Simulation summary

Q: What does PBE give for MgZnO2 in Cm (+0.75% axial strain in the [100] direction)?
A: The conduction-band effective mass is 0.26 m₀.

Q: What does PBEsol give for KAlZr2O6 in Amm2?
A: The conduction-band effective mass is 0.63 m₀.

Task: estimate the PBE result for Cu2PbO2 in C2/c ([100]–[010] shear strain: +2.25%).
Answer: conduction-band effective mass 0.44 m₀

Q: What does r2SCAN give for In2GaScN4 in Pm?
A: The conduction-band effective mass is 0.19 m₀.

Q: What does GLLB-SC give for Na2GeO3 in Cmc21 (-1.5% biaxial strain in the (001) plane)?
A: The conduction-band effective mass is 0.55 m₀.

Task: estimate the LDA result for Sc2In2Al3N7 in R3m.
Answer: conduction-band effective mass 0.51 m₀

Q: What does revPBE+D3(BJ) give for Li2PNO2 in Cmc21 (biaxially strained by +2% in the (010) plane)?
A: The conduction-band effective mass is 0.56 m₀.

Q: What does LDA+U give for LiTaN2 in R-3m?
A: The conduction-band effective mass is 0.66 m₀.